According to r²SCAN+rVV10, the reaction Hf-O + H2 → Hf-H + H-O of one molecule with one Hf-O bond in HfO₂ glass (at one 2.17 Å bond picked as typical, with the attacked Hf bonded to 7 O, and the leaving O to 4 Hf at angles of 101°, 106° and 130° to the bond) (remark: this method missed its lab check on reaction energies; a learned potential made the glass; other bonds change too; the search is unsure in glasses with a metal; the attacked bond doesn't fully break) has an energy of the product minus that of the free molecule plus the empty glass of 2.02 eV.
According to HSE06 on r²SCAN geometries, a Zn atom (bonded to 3 O; 3.69 Å from the defect) at interstitial H (charge -1; as a hydroxyl; nearest metals Ga at 2.3 Å, Zn at 2.4 Å, In at 2.6 Å, Zn at 2.9 Å and In at 3.0 Å) in low-density non-crystalline InGaZnO₄ (mass density 4.75 g/cm³) (remark: such values missed their lab check; a learned potential made the glass; metals trap two of the electrons, and in HSE06 such forms are almost never as stable as charge +1) has a C_Q (e²qQ/h) of ⁶⁷Zn of 49.6 MHz.